An Al-for-Zr substitution neighboring a Ga-for-Hf substitution in HZO (HfZrO$_{4}$) in Pc (polar orthorhombic phase, Hf and Zr in alternate (001) planes, charge -1, spin 1/2, about C1 symmetry, nucleus: Zr with 7 O at 2.01 to 2.42 Å, 2.42 Å from the atom with the most spin) was studied in DD-PBE0 on HSE06 geometries (remark: this charge is never the stable one), where its ⁹¹Zr quadrupole coupling constant C$_{Q}$ equals -36.9 MHz and its atomic spin population (Voronoi partitioning) equals -0.009 electrons. Se on O's site in monoclinic ZrO2 in P21/c (charge -1, spin 1/2, on the O site with 3 Zr at a mean 2.09 Å, about C1 symmetry, nucleus: Zr with 6 O at 2.14 to 2.27 Å and 1 Se at 2.49 Å, with the most spin) was studied in PBEsol on HSE06 geometries (remark: not checked against measurements), where its ⁹¹Zr quadrupole coupling constant C$_{Q}$ equals -24.9 MHz.